Within r²SCAN+rVV10, FrLiCdPo₂ in I4̄m2 is found to have a distance to the convex hull of 0.0 meV atom⁻¹, a density ρ of 6.98 g/cm^3 and a formation enthalpy with spin-orbit coupling of -0.800 eV per atom.